compound, space group, method, bulk modulus B0 [GPa]
Bi₂HgBa₂, "Ibam, orthorhombic", SevenNet-l3i5 (machine-learned potential), 24
Cu₂PtSc₂, "I4/mmm, tetragonal", PBEsol, 130
C6H8Cl2N2Ni, P2/c, rVV10, 18
NbZrC₂, "P3̄m1, trigonal", HSEsol, 293